[r2SCAN molecular dynamics] Si2N2O, recoiling Si atom, sinoite structure, axes c < b < a, bonded to 3 N and 1 O, 200-atom cell at 0 K, kicked about 3° off the line of one of its bonds, towards that neighbour, 3° from pointing at a bonded neighbour, 97° from the c axis, on a line that passes 0.1 Å from the O atom 1.6 Å ahead, one trajectory after a recoil of 32.6 eV: number of nitrogen vacancies remaining = 0.00, number of oxygen vacancies remaining = 1, number of silicon vacancies remaining = 0.00, number of displaced atoms remaining (interstitial, off-site or antisite) = 1, number of atoms that replaced another atom of the same element = 0.00, final distance of the primary recoil atom from its original lattice site = 0.3 angstrom